We ran r2SCAN+U on CsNO₂₆Sb₂W₆ [R3] and found that its magnetic moment is 0.0 Bohr magnetons per atom. We ran r2SCAN+U on CuNi3O4 [I4/mmm] (remark: the magnetic order is undecided) and found that its magnetic moment is 0.0 Bohr magnetons per atom.